DFT results

1. Cu2CdSnTe4 [I-42m]: HSE06+SOC σ/τ (undoped, 300 K) 7.1e-05 ×10¹⁸ per Ω m s, σ/τ (undoped, 600 K) 0.030 ×10¹⁸ per Ω m s, σ/τ (undoped, 900 K) 0.29 ×10¹⁸ per Ω m s
2. Li2P2S6 [C2/m], electron carriers: HSE06+SOC Seebeck coefficient (1e+18 cm⁻³ doping, 600 K) -666 μV K⁻¹, Seebeck coefficient (1e+19 cm⁻³ doping, 600 K) -468 μV K⁻¹, Seebeck coefficient (1e+20 cm⁻³ doping, 600 K) -273 μV K⁻¹, Seebeck coefficient (1e+21 cm⁻³ doping, 600 K) -110 μV K⁻¹
3. KBi2CuS4 [Cmc21]: r2SCAN meta-GGA mean vibrational wavenumber of the K sublattice 104 cm^-1, mean vibrational wavenumber of the Bi sublattice 73 cm^-1, mean vibrational wavenumber of the Cu sublattice 98 cm^-1, mean vibrational wavenumber of the S sublattice 195 cm^-1
4. CuZn2F6 [P21/c], absolute temperature 300 K: r2SCAN meta-GGA cutoff frequency for 50% of the phonon heat transport 56 cm^-1, cutoff frequency for 90% of the phonon heat transport 158 cm^-1